Formula, Symmetry, System, Functional, Remark, Result
ordered In0.4Al0.6N, C2, "neutral nitrogen-site vacancy (next to 2 Al), pure-element reservoirs, 30-atom supercell", r²SCAN, -, formation enthalpy 3.8 eV
Cd1 Cu2 Ge1 S1 Te3, Cm, -, r²SCAN, -, cell volume per atom 26 Å3/atom
Al1 Ca1 N3 Si1(100), P21, 9.8 Å slab, LDA, doubtful: it includes the strain energy of another functional's geometry, E_surf 1.7 J/m^2
Ba3 Fe2 O9 Sc1, P-3m1, "neutral iron-site vacancy, simulation box of 30 atoms", GGA-PBEsol, -, electronic DOS in a window of about ±0.4 eV centered on the Fermi energy 0.475 states/eV per atom; spin polarization around the Fermi energy -36.03 %; total spin moment ms of the cell 11.99 Bohr magnetons; largest on-site spin moment 2.119 Bohr magnetons
In4 Pd1 Zn1, P4/mmm, -, GGA-PBEsol, -, bulk modulus 65 GPa
Sc2 Y1, P-3m1, "zirconium atom occupying an yttrium lattice site, 1-in-9 replacement", r2SCAN+D3(BJ), -, electronic DOS in a window of about ±0.4 eV centered on the Fermi energy 1.602 states/eV per atom
Zr2NiGeSi, C2/m, -, GGA-PBEsol, -, elastic Debye temperature θD 438.3 K
Co1 Mn2 Ni5, P4/mmm, -, r²SCAN, -, cell parameter a 3.585 angstrom; lattice parameter c 7.028 angstrom
Ag6 O8 S1 Si1, I41/amd, "hafnium atom occupying a silver lattice site (4-fold site), 1-in-12 replacement", LDA, -, computed HOMO-LUMO energy gap ΔEHL 0.000 eV
Ba1 Mg1 S2(100), Pmmn, 12.5 Å slab, HISS, -, computed minimum direct band gap 3.965 eV
C3 Si1 Ti1 W1(11-20), P3m1, 6.3 Å slab, GGA-PBEsol, -, E_surf 2.1 J/m^2
Co1 Ir3 Nb4 Pb4, P-43m, -, HISS, -, "arithmetic mean of the Voigt and Reuss shear moduli 71.70 GPa; VRH Young's modulus 190.4 GPa; largest normal-mode wavenumber at the simulation cell's Brillouin-zone center 252.8 cm⁻¹; energy of mixing ΔE_mix (reference states: NbIrPb and NbCoPb, both in space group F-43m) 10.37 meV atom⁻¹; Poisson's ratio (Voigt–Reuss–Hill average) 0.328; aggregate compressional wave velocity VP 4.651 km s⁻¹"